Calculated properties

Calculations on neutral aqueous hydrolysis of In(OH)2(H2O)–NHIn(OH)2(H2O) (a cluster mimicking InN) at the In–N bond (microsolvated by 3 additional waters, hydrolysis in pure water) with PBE0-D3(BJ)/SMD//B3LYP-D4 (remark: this method missed its lab check; the metal has fewer neighbors than in many solids, so may react far more easily than its film; the metal may hold too few waters; ωB97M-V's barriers on metals are below measured ones; forms with a further bridge, which can be much lower, were left out) yield a Gibbs free energy barrier at 25 °C (largest rise from the reactants or any preceding minimum) of 51.2 kJ mol⁻¹ and a log10 of the reaction rate per bond in 1/s from the Eyring equation for pure water at 25 °C of 3.8. With DD-PBE0 on HSE06 geometries, we obtain for the W_Hf–Ba_Hf pair in m-hafnium dioxide (charge +1, spin 1/2, about C1 symmetry, nucleus: Hf with 7 O at 1.97 to 2.62 Å, 2.25 Å from the atom with the most spin) (remark: a lower, rearranged state exists; the isotropic part lacks core polarization) a Hf-177 isotropic HFCC of -22.6 MHz and a ¹⁷⁷Hf dipolar HFC A_dip (A∥ = A_iso + 2A_dip) of 0.51 MHz. With HSE06 ΔSCF on r²SCAN geometries, we obtain for the Te_As–C_As pair in zinc-blende gallium(III) arsenide (charge 0, atom: Ga with 1 C at 2.02 Å, 2 As at 2.49 Å and 1 Te at 2.76 Å, 2.0 Å from the defect) (remark: such values missed their lab check, which had only other elements; one k-point can split like atoms by about 0.3 eV) a Ga 2p core-level shift relative to the perfect crystal of 0.15 eV. Calculations on an O atom (bonded to 3 In at 2.06 to 2.13 Å) in a-In2O3 (pristine structure from quench run 7) with DFT-r2SCAN (remark: such values missed their lab check; a learned potential made the glass) yield a ¹⁷O QCC (C_Q) of 2.11 MHz and an electric field gradient asymmetry parameter of 0.52. Calculations on an intermediate in the gas-phase exchange of ligands between Zr(CH3)2Cl2 and Al(CH3)3 to give Zr(CH3)3Cl and Al(CH3)2Cl (spin multiplicity 1, containing both the breaking and the forming bonds) with r²SCAN-D4//ωB97X-D3(BJ) (remark: not checked against measurements) yield a ΔH(298 K) relative to separated reactants of -52.9 kJ mol⁻¹. Calculations on Ti_Mo in MoC (molybdenum monocarbide) (space group P-6m2) with optB86b-vdW on r²SCAN geometries (remark: not checked against measurements) yield a heat of solution of titanium (references: bulk Ti and bulk Mo) of 0.01 eV. With DFT-HSE06, we obtain for the Hf_Si–C_Si pair in β-silicon nitride (total magnetization (μB): 0 for q = 0, 1 for q = -1) a mass-weighted structural difference ΔQ = (Σ m_i ΔR_i²)^½ between charge states 0 and -1 of 1.67 amu^½ Å and a maximum ionic displacement between the 0 and -1 charge states of 0.14 Å. With LAK on r²SCAN geometries, we obtain for a Zn atom (bonded to 4 O; 3.01 Å from the defect) at two interstitial H from a split H2 (charge 0; as one H on metal and a hydroxyl; the metals nearest to either H are Zn at 1.7 Å, Zn at 1.8 Å, Zn at 2.2 Å, In at 2.6 Å and In at 2.8 Å) in a-In–Ga–Zn–O with cation ratio In:Ga:Zn = 2:1:3 (remark: such values missed their lab check; a learned potential made the glass; the sign means little, as η is near 1) an electric quadrupole interaction constant C_Q(⁶⁷Zn) of -18.1 MHz. Calculations on an O atom (bonded to 1 In, 1 Ga and 2 Zn; 2.73 Å from the defect) at an O vacancy (charge +2; the missing O was bonded to 1 In, 1 Ga and 2 Zn; nearest metals Zn at 2.1 Å, Zn at 2.3 Å, Ga at 2.3 Å, In at 2.6 Å and Ga at 2.9 Å) in a-In–Ga–Zn–O with cation ratio In:Ga:Zn = 1:1:4 with DFT-r2SCAN (remark: not checked against measurements; a learned potential made the glass; without the cell's charged background, about 0.2 eV higher per unit of positive charge; with the core hole its sign may differ) yield a ΔE_B(O 1s, initial state) with respect to the pristine-film O average of 0.69 eV and an initial-state chemical shift of the O 1s XPS binding energy from the same atom's defect-free value of 0.26 eV. With r²SCAN+rVV10, we obtain for an unsupported 8-cation-layer Hf0.5Zr0.5O2 (201) slab cleaved from the antipolar Pbca phase (orientation given in the axes of a 10.0 × 5.2 × 5.1 Å cell, Hf planes alternating with Zr planes, 3 H2O per surface, in-plane cell area 75 Å²) (remark: not checked against measurements; sensitive to the arrangement of H) an average nearest-neighbour bond length in cation plane 7 starting from the higher-vacuum-level face of 2.142 Å and an average nearest-neighbour bond length in cation plane 8 starting from the higher-vacuum-level face of 2.082 Å. With r²SCAN+rVV10//rev-vdW-DF2, we obtain for the decomposition of surface-bound N2O to surface-bound N2 and O on Ir(111) with 2.9 coadsorbed CH2CHCH2 per nm² (A = 1.03 nm²) (remark: the same calculation in rev-vdW-DF2 missed its lab check on clean surfaces' barriers) a forward barrier E_a,fwd, referenced to the adsorbed reactant of 0.04 eV, a reverse activation energy relative to the separately adsorbed products of 2.11 eV, a TS energy vs. gas-phase reactant of -1.19 eV and a coverage-induced shift of the transition-state energy from its clean-surface value, both relative to the gas phase of -0.49 eV. Calculations on single Sc atom on freestanding pristine monolayer 1T-HfS2 (saddle-point geometry for through-sheet diffusion) with r²SCAN+rVV10 (remark: the spin state depends on the k-mesh) yield a m_Hirshfeld(Sc) of 0.01 μB and a N↑ − N↓ of 1 μB.